Simulation summary

crystal, symmetry, case, method, remark, result
TiNbCN, C2/m, "(100)-oriented surface, thickness t = 8.7 Å", DFT-r2SCAN, -, density of states within about 0.2 eV of the Fermi energy 0.399 states/eV per atom
InGa4Al3N8, P3m1, "neutral v_Al defect (site 1 of 3), 48 atoms per supercell", PBEsol+D3, "doubtful: the moment doesn't fit the electron count, so bands are partly filled on this k-mesh", total magnetic moment per cell 2.831 μ_B; largest single-site spin moment (m_max) 0.564 μ_B
MgZnS2, Cm, -, DFT-PBEsol, -, volume 20.9 Å³/atom
GaSiO3, P-31m, -, DFT-PBEsol, -, bulk modulus B 149 GPa
SrRhZnIn, R3m, "Pt_Rh defect, site fraction 1/8", DFT-HSE06, -, substitution energy E_sub -0.76 eV
Ti4AuAsN2, P-6m2, "Sn_As defect, site fraction 1/4", PET-OMAD-S (machine-learned potential), -, substitution energy E_sub 1.30 eV
ZrAg4, Immm, "(001)-oriented surface, thickness t = 21.8 Å", SCAN+rVV10, doubtful: it includes the strain energy of another functional's geometry, E_surf 1.19 J m⁻²
MgAcReO6, P312, "(11-20) surface, 7.9 Å film", DFT-r2SCAN, -, avg. NN distance r_NN 1.896 Å; film thickness measured between the outermost atomic centers 7.623 Å; minimum nearest-neighbour distance 1.737 Å